DFT results

[LDA] Na₂RbFrOBr₂ (I4mm): formation energy = -1.65 eV per atom
[PBEsol] AgNa₂Cl₃ (Immm): formation energy = -1.37 eV per atom
[r2SCAN] Mg₂CdS₃ (Cc): average high-frequency dielectric constant = 4.245, static refractive index n(0) averaged over directions = 2.060
[r2SCAN] Pb2Hg3Te5 (I-4m2): electron band mass = 0.39 m_e
[r2SCAN] InIrOsTi (F4̄3m): ρ = 14.45 g cm⁻³, ⟨d_NN⟩ = 2.730 angstrom, a = 6.305 angstrom, ⟨d_NN⟩ (Os site, 8-fold coordination) = 2.730 angstrom
[N12] ordered W₀.₅Mo₀.₅O₃ (R3m): total (electronic + ionic) dielectric constant = 18.1
[PBEsol] BiSb5WO12 (P1): formation energy = -1.50 eV per atom
[rMS-RPBEl] cubic Laves phase Ir₂La: electronic DOS in a window of about ±0.2 eV centered on the Fermi energy = 0.612 states/eV per atom
[r2SCAN] ZnRuBa₂O₆ (Fm3̄m) (remark: not the ground state): V/N = 13.1 A^3/atom
[AM05] ZrZnGa (C2/m): electronic DOS in a window of about ±0.2 eV centered on the Fermi energy = 0.351 states/eV per atom
[MACE-MPA-0+D3(BJ) (machine-learned potential)] BaSrSc2Te6 (Cm) (remark: doubtful: it relaxed to a cell whose proportions differ from the given one's by over 8%): V/N = 34.7 A^3/atom
[LDA] Sc₂SbBi (P6₃/mmc), at 4 GPa: V/N = 23.8 A^3/atom
[MACE-MPA-0 (machine-learned potential)] SnMn₂CdO₆ (R3) (remark: without LO-TO splitting): highest optical phonon frequency at Γ = 553 cm^-1
[HSE06] ordered SrSe₀.₈Te₀.₂ (Immm), uniaxial [001] strain of +2.4%: calculated minimum direct band gap = 2.866 eV
[PBEsol] Cs₃PO₂S₂ (Imm2): V/N = 29.5 A^3/atom
[LAK] InAuAg₂ (P4/mmm): electronic DOS in a window of about ±0.2 eV centered on the Fermi energy = 0.298 states/eV per atom, Fermi-surface average of v_F = 12.07 10⁵ m/s
[PET-OMat-S (machine-learned potential)] HfNbMn2 (P4/mmm): arithmetic mean of the Voigt and Reuss shear moduli = 65.97 GPa, E_Hill = 175.3 GPa, c11 = 318.3 GPa, c12 = 96.80 GPa, c13 = 96.92 GPa, c33 = 315.1 GPa
[TASK] NiCdC₂O₆ (R3̄), ε_biax = -1% in the (0001) plane: magnetization M = 0.20 μB/atom
[HISS] Ge₂As₂Te₅ (P3̄m1): calculated band gap E_g = 0.59 eV
[r²SCAN+D3(BJ)] Ga₃AlSe₄F₄ (P3m1), using the AlGa₃S₄F₄ cell parameters (remark: without LO-TO splitting): highest optical phonon frequency at Γ = 829 cm^-1
[LDA] Mg2CdZnSe4 (R3m): calculated band gap E_g = 1.20 eV
[B1WC] HgBiOS (C2): calculated minimum direct band gap = 2.666 eV
[PET-OMat-S (machine-learned potential)] ordered ZrW₀.₅Mo₁.₅ (R3̄m) (remark: without LO-TO splitting): highest optical phonon frequency at Γ = 314 cm^-1
[GFN1-xTB (tight binding)] Al₃GaP₃N (Amm2) (remark: without LO-TO splitting): highest optical phonon frequency at Γ = 437 cm^-1